Computed values

Compound  Space group  Case  Theory  Change in volume [%]
HfSSe  P-3m1, trigonal  at 2 GPa  PBE+D3(BJ)  -4.670
Ta2Al3C4 (tantalum aluminum carbide)  P6_3/mmc, hexagonal  at 2.5 GPa  r2SCAN  -1.076
La2ZnTi3O10 (lanthanum zinc titanium oxide)  I-4m2, tetragonal  at 8 GPa  PBE  -5.507
GeSi6C7  R3m  at 3 GPa  rev-vdW-DF2  -2.765
rhombohedral perovskite KNbO3  -  at 6 GPa  PBEsol  -3.716
Sr2ZrNbO6 (strontium zirconium niobium oxide)  P4/mmm, tetragonal  at 8 GPa  PBE  -4.401
TeBr2  P4_2/mnm, tetragonal  at 1 GPa  r²SCAN+D3(BJ)  -8.815
Fe2PBr  R-3m  at 3 GPa  PBEsol  -2.418
Ca2ZrTiO6  P4/mmm  at 6 GPa  PBE  -3.396
LiHgB2C2  P-3m1, trigonal  at 6 GPa  PBE+D3(BJ)  -5.998
CuZnSn2O6  R3  at 16 GPa  PBE  -8.731
Y2Ti2O5S2  I4/mmm  at 12 GPa  PBEsol  -6.700